Calculated properties

Compound; Case; Functional; Remark; C11 [GPa]; C12 [GPa]; C13 [GPa]; C33 [GPa]; C44 [GPa]
(Zn, Si)-codoped w-Al0.75Sc0.25N with Zn on 8.33% and Si on 8.33% of cation sites; σ = 0, monodomain, single SQS configuration, Al28Sc12Si4Zn4N48; LDA; not checked against measurements; 319; 154; 134; 240; 96